Task: estimate the PBE0-D3(BJ)//ωB97X-D3(BJ) result for dissociative electron ionisation of an isolated CoH(CO)<sub>3</sub> molecule into Co(CO)<sub>3</sub>⁺, atomic hydrogen and 2 outgoing electrons (remark: not checked against measurements).
Answer: thermodynamic threshold energy at 0 K 9.36 eV

Q: What does binary-encounter-Bethe (BEB) theory on Hartree-Fock orbitals with an ωB97M-V threshold give for gaseous Mo(CO)(NH3) (name: ammine(carbonyl)molybdenum) (remark: not checked against measurements; Hartree-Fock's electronic state may differ from DFT's)?
A: The σ<sub>max</sub> (total electron-impact ionization) is 12.5 Å² and the position of the maximum in the electron ionisation cross-section is 72 eV.

Q: What does RPBE on r²SCAN geometries give for a Pt substitutional on Al (PtAl) in RuAl (ruthenium aluminide) [Pm-3m] (remark: not checked against measurements)?
A: The defect formation energy of dissolved Pt, chemical potentials fixed by bulk Pt and bulk Al is 1.73 eV.

Task: estimate the harmonic transition-state theory on optB88-vdW//rev-vdW-DF2 result for CH<sub>2</sub>CNH(ads) → CHCNH(ads) + H(ads) on the Rh(111) surface (remark: the same calculation in rev-vdW-DF2 missed its lab check on barriers).
Answer: log10(k<sub>f</sub>/s⁻¹) at 200 °C 6.3, log10(k<sub>f</sub>/s⁻¹) at 300 °C 7.5, log10(k<sub>f</sub>/s⁻¹) at 400 °C 8.4, log10 of the reverse rate constant in s⁻¹ at 300 °C, per site at unit coverages 7.9 and common logarithm of the reaction probability per molecule striking the surface from the gas at 300 °C 0.0